| Formula | Space group | Case | Theory | Remark | Result |
|---|---|---|---|---|---|
| Cs2Mn3Te4 | Ibam, #72 | neutral point defect Va(Cs), 36-atom host supercell | r²SCAN+rVV10 | not the ground state | net spin moment of the cell 59 μB; largest spin moment on one atom 4.557 μB |
| Co2Cu2Al | I4/mmm, #139 | (001) face, 21.3 Å slab | DFT-LDA | - | work function 4.89 eV |
| pseudo-hollandite TlCr5S8 | - | neutral point defect Va(Cr) (site 2 of 3), 28-atom host supercell | r²SCAN | not the ground state | net spin moment of the cell 24 μB; largest spin moment on one atom 2.865 μB |
| tetragonal YSi2 | - | point defect Ag(Y), 10% Ag-doped | HISS | - | density of states within about 0.4 eV of the Fermi level 0.337 states/eV per atom |